DFT results

Task: estimate the HSE06 result for a Nb dopant on a Pt site in L12 PtFe3 (1 in 8) (remark: doubtful: it includes the strain energy of another functional's geometry).
Answer: substitution energy 2.65 eV

Task: estimate the PET-OMat-S (machine-learned potential) result for a Pb dopant on a Ga site in SC16 GaAs [Pa-3] (1 in 16).
Answer: substitution energy 0.93 eV

Q: What does HSE06 give for an As dopant on a Se site in SnAuScS2Se [Cmcm] (1 in 6)?
A: The substitution energy is 1.65 eV.

Q: What does PBEsol give for a Mn dopant on a Rh site in Al4IrRh [P4/mmm] (1 in 4)?
A: The substitution energy is 1.38 eV.

Q: What does PET-OMat-S (machine-learned potential) give for Sr substituting for K in KNbO3 [Amm2] (1 in 6)?
A: The substitution energy is -2.20 eV.

Task: estimate the r2SCAN+rVV10 result for an Ag dopant on a Cu site in CuPtTe4 [P2/m] (1 in 8).
Answer: substitution energy 0.14 eV

Q: What does optB88-vdW give for Ni substituting for Au (site 1 of 3) in Au5Cu3 [Cmmm] (1 in 20) (remark: doubtful: it includes the strain energy of another functional's geometry)?
A: The substitution energy is 0.18 eV.

Q: What does r2SCAN+rVV10 give for a S dopant on an O site (site 2 of 4) in Bi2SrO4 [C2/m] (1 in 16)?
A: The substitution energy is 1.84 eV.

Task: estimate the r2SCAN result for a Cd dopant on a Zn site (site 2 of 3) in modified spinel Zn2SiO4 (1 in 8).
Answer: substitution energy 1.01 eV

Task: estimate the r2SCAN result for Nb substituting for Al in Ti3Al [P63/mmc] (1 in 6).
Answer: substitution energy 1.96 eV

Q: What does r2SCAN+SOC give for a Re dopant on an Al site in cubic Al3Ti (1 in 24)?
A: The substitution energy is -0.43 eV.

Task: estimate the rVV10 result for Ge substituting for C (site 2 of 8) in WSi7C8 [Pm] (1 in 16) (remark: doubtful: it includes the strain energy of another functional's geometry).
Answer: substitution energy 3.98 eV

Task: estimate the MACE-MPA-0 (machine-learned potential) result for Rb substituting for Ba (5-fold site) in Ba5Al6 [P-6m2] (1 in 15).
Answer: substitution energy 1.09 eV

Q: What does PBEsol give for a C dopant on a N site in Ni2CoMgN [P2/m] (1 in 6)?
A: The substitution energy is 0.43 eV.

Q: What does LDA give for a Br dopant on a Se site (site 3 of 5) in Ge8SSe7 [Pm] (1 in 14)?
A: The substitution energy is -0.02 eV.

Task: estimate the PBEsol result for Ge substituting for Al (site 1 of 2) in In2GaAl3Sb6 [Pmm2] (1 in 6) (remark: doubtful).
Answer: substitution energy 0.91 eV